Calculated properties

| Compound | Symmetry | System | Theory | Result |
|---|---|---|---|---|
| chalcopyrite MgSiAs2 | I-42d, No. 122 | - | PBEsol | lowest optical-branch frequency at the BZ center (negative for an imaginary mode) 71.31 cm⁻¹ |
| SrPd2Al | P63/mmc | - | PBEsol | lowest optical-branch frequency at the BZ center (negative for an imaginary mode) 45.06 cm⁻¹; phonon-limited basal-plane resistivity at 300 K 8.381 μΩ cm; ρc (phonon-limited, 300 K) 21.68 μΩ cm; λ 0.288; electron mean free path at 300 K 11.61 nm |
| SnTe2 | P21/c | - | r2SCAN+D3(BJ) | lowest optical-branch frequency at the BZ center (negative for an imaginary mode) 24.75 cm⁻¹ |
| Mg4SSe3 | Pm-3m | at 9 GPa | r2SCAN | lowest optical-branch frequency at the BZ center (negative for an imaginary mode) 76.51 cm⁻¹; isotropic average of the lattice thermal conductivity tensor at 300 K 19.78 W/m·K; mean κ_lat of the monoisotopic crystal at T = 300 K 20.61 W/m·K |
| YRuSi | P-6m2, No. 187 | - | PET-OMAD-S (machine-learned potential) | lowest optical-branch frequency at the BZ center (negative for an imaginary mode) 117.1 cm⁻¹ |
| Ti2W | I4/mmm, No. 139 | - | HISS | lowest optical-branch frequency at the BZ center (negative for an imaginary mode) 144.3 cm⁻¹ |
| CaSnSeO6 | P312, No. 149 | - | LDA | lowest optical-branch frequency at the BZ center (negative for an imaginary mode) 122.5 cm⁻¹; mean high-frequency relative permittivity 3.754; orientationally averaged refractive index in the long-wavelength limit 1.938; extraordinary minus ordinary refractive index -0.193 |
| YHI2 | P63/mmc, No. 194 | - | rVV10 | lowest optical-branch frequency at the BZ center (negative for an imaginary mode) 16.10 cm⁻¹ |